First-principles data

With HISS, we obtain for Ca3CoO [Pm-3m] (spins parallel) a calculated band gap of 0.00 eV.
With HSE06, we obtain for Mn2InTaO6 [R3] a ΔH_f of -2.23 eV/atom.